crystal; case; theory; remark; result
Si(111) covered by 1 ML H (one per top Si atom); etch step (*Si)GeH(OH)2 + H2O(g) → *SiH + GeH(OH)3(g) (H2O breaking the last Ge-Si back bond), 1.15 nm² supercell; r²SCAN+rVV10; -; "zero-point energy contribution to the activation energy from the adsorbed state -0.06 eV; zero-point contribution to the energy of the transition state above the separated reactants 0.04 eV; ZPVE correction to the adsorption energy before reaction 0.1 eV; ZPVE correction to ΔE_rxn (separated products relative to separated reactants) -0.03 eV"
amorphous SiO2 with an areal fluorine density of 4.1 atoms/nm²; etch step (*O)2SiF2 + HF(g) + NH3(g) → (*O)SiF3 + *OH + NH3(g) (HF breaking the Si-O back bond, with NH3 as the proton's relay), at the silicon atom that originally has 1.56 and 1.58 Å Si-F bonds and 1.60 and 1.61 Å Si-O bonds, losing the 1.61 Å bond, 1.45 nm² per cell; r²SCAN+rVV10; "a lower adsorbed state, with the proton already passed, may exist; one patch of a glass that a learned potential made; one site of one small amorphous model; the saddle covers only a later part of the step; the surface is metastable, as it has a lower form"; zero-point contribution to the activation barrier measured from the adsorbed reactant -0.03 eV